DFT results

[r2SCAN with HSE06 band edges + a hydrogenic model with r2SCAN's band mass] zinc-blende ZnS [F-43m], Al on Zn's site, in the growth that favours it most, with chemical potentials relative to the elements of -0.28 eV for Al and 0 eV for Zn (remark: not checked against measurements): formation energy in the 0 charge state with the Fermi level at the valence band maximum = 1.35 eV
[r2SCAN with HSE06 band edges] ordered Mg0.25Zn0.75Se [P-43m, cubic], point defect N_i, ordered alloy, under the most favorable growth conditions for the defect, Δμ_N = -1.03 eV relative to the elemental phase (remark: a lower state may be missing; not checked against measurements): formation energy in the +3 charge state with the Fermi level at the valence band maximum = 4.16 eV, formation energy in the +2 charge state with the Fermi level at the valence band maximum = 3.95 eV, formation energy in the +1 charge state with the Fermi level at the valence band maximum = 3.60 eV, formation energy in the 0 charge state with the Fermi level at the valence band maximum = 4.37 eV, formation energy in the -1 charge state with the Fermi level at the valence band maximum = 6.18 eV, formation energy in the -2 charge state with the Fermi level at the valence band maximum = 9.39 eV